Calculated properties

β-Ga2O3, tungsten replacing gallium (W_Ga), Ga sublattice position coordinated by 6 O atoms, mean separation 2.00 Å, total spin magnetization 0 μB (charge state +3), 1 μB (charge state +2) | HISS | configuration coordinate displacement ΔQ for the +3/+2 transition: 2.37 amu^½ Å | largest shift in atomic position between the relaxed +3 and +2 charge states: 0.14 Å
ScF3 (bulk) (Pm-3m), etch reaction ScF3(s) + Hacac(g) → ScF2(acac)(g) + HF(g) | r²SCAN+rVV10 | overall ΔE per removed atom: 2.86 eV
HfSiO4 (I41/amd), vacancy of O, in its lowest form at each charge | DD-r²SCAN (remark: not checked against measurements) | lowest eigenvalue of the elastic dipole tensor in charge state 0 (positive for lattice expansion): -8.8 eV | middle principal value of the elastic dipole tensor Pij at q = 0 (positive = expands the crystal): -3.9 eV | largest eigenvalue of the defect force-dipole tensor at charge 0 (positive when the defect expands the lattice): -3.3 eV
adsorbate-free Ir (111) facet, C atom (bonded to 2 H and 2 C; one of 2 alike) of intact adsorbed Ru(EtCp)2, at a coverage of 0.98/nm² | RPBE ΔSCF on r²SCAN+rVV10 geometries (remark: not checked against measurements; partly dissociated, with a bond stretched by over 18%; at best metastable, as a reacted form is lower; the hole is probably overscreened in this small cell; a charge-transfer final state, so the main line may lie higher) | core-level C 1s binding-energy shift (relative to C bonded to 2 H and 2 C in gaseous Ru(EtCp)2, after adding the adsorbate-free surface's work function): 0.80 eV
gaseous HfCl3Br | PBE0-D3(BJ) | Hf-L bond length (L bound through Cl): 2.301 Å | Hf-L bond length (L bound through Br): 2.453 Å | IAO partial charge of the central Hf atom: 1.18 e | Bader charge of the central Hf atom: 2.39 e
BN (F-43m), Ta on B's site, charge +2, no free-carrier scattering, 1e20 defects/cm³ | PBEsol (partly with r²SCAN force constants) + T-matrix and Boltzmann transport (remark: the same calculation in r2SCAN missed its lab check on dopants that give free carriers; the defect's scattering is probably a little low; from a small supercell, whose images affect the defect strongly) | lattice contribution to thermal conductivity at 300 K including boundary scattering with Lb = 20 nm: 55.1 W/m-K | lattice contribution to thermal conductivity at 300 K including boundary scattering with Lb = 100 nm: 126 W/m-K | lattice contribution to thermal conductivity at 300 K including boundary scattering with Lb = 1000 nm: 195 W/m-K
CH3CH2CH3 adsorbed on Si-terminated Mo3Si(110) | rev-vdW-DF2 | C–C bond length in the adsorbate: 1.52 Å
gas-phase dissociative attachment (e + In(OAc)3 → OAc⁻ + In(OAc)2) | ωB97M-V//ωB97X-D3(BJ) (remark: not checked against measurements) | thermochemical threshold Eth(0 K): 1.00 eV
perovskite-type CaTiO3, (001) film at +2% biaxial strain, space group Pmn21 | DFT (LDA) (remark: not checked against measurements) | calculated VBM–CBM gap: 2.59 eV
gaseous TiBr, name: titanium monobromide | PBE0-D3(BJ)//ωB97X-D3(BJ) | vertical IP: 7.08 eV
amorphous SiO2 surface bearing 4.1 OH groups per nm², Mo(C6H6)2 adsorbed on a full inhibitor layer of bis(dimethylamino)dimethylsilane (bound by SiMe2(NMe2)2 + H* → SiC4H12N* + C2H7N; 2.1 per nm²), less one molecule per cell,, 1.45 nm² supercell | optB88-vdW//r²SCAN+rVV10 (remark: not checked against measurements; a structure isn't fully relaxed; one patch of a glass that a learned potential made; the reference layer relaxed to a lower form; the slab has a lower form) | E_ads of the molecule (negative = bound): -0.96 eV
fcc-Ir(111)/Os2Al3-structured Ru2Al3(110) heterointerface, listed bottom to top, common cell with 15:3 surface unit cells, peak strain 2.1%, successive crystals' close-packed directions rotated 25° | PBEsol + Landauer transport (remark: the same calculation in r2SCAN missed its lab check on sharp joins of pure metals; an idealized interface) | area-normalized resistance: 1.98 fΩ m² | mean electron reflection probability for incidence from the lower Ir: 83.9 % | R̄ for electrons incident from the upper Ru2Al3: 39.7 % | G/A (Landauer): 0.3122 ×10¹⁵ S/m²
a free-standing (111) film of 5 cation layers cut from cubic P-43m HfO2, in-plane lattice relaxed, with areas as cut, bare, held to its symmetry | r²SCAN on r²SCAN+rVV10 geometries (remark: not checked against measurements) | total energy of the corresponding bulk phase relative to the bulk m-phase (P21/c): 176.4 meV per cation
lanthanum–germanium co-doped tetragonal ZrO2 (P42/nmc), on 12.5% and 6.25% of cation sites respectively, with 3.12% of O sites vacant as compensation, fully relaxed Zr26La4Ge2O62 supercell, one special quasi-random structure | DFT (LDA) (remark: not checked against measurements; the tetragonal cell is distorted, and is tetragonal only on average) | tr(ε∞)/3: 5.36
gaseous FeO2, name: iron dioxide | ωB97M-V without VV10//ωB97X-D3(BJ) (remark: a ground state's spin is unsure) | total dipole moment: 4.15 D
bare Mo(110), reaction benzotriazole → C6H4N3* + H* (by C-H scission), 1.12 nm² cell | r²SCAN+rVV10 (remark: this method missed its lab check on barriers) | Ea from the adsorbed state: 0.76 eV | ΔE‡ relative to the separated reactants: -3.33 eV